Simulation summary

According to PET-MAD, on structures that it relaxed and DFT didn't, the ErPdGa2(010) surface in Cmcm (remark: on (010), nearest to Er and Ga) has an E_ads(dissociated CH4, adjacent fragments, MLIP//MLIP) of 0.40 eV.